Computed values

Within rev-vdW-DF2, MnP2GeSe6 (space group C2) is found to have a formation enthalpy of -0.17 eV atom⁻¹.
Within DFT (PBE), Au2SbAsO8 (space group C2) (remark: doubtful) is found to have a formation enthalpy of -0.70 eV atom⁻¹.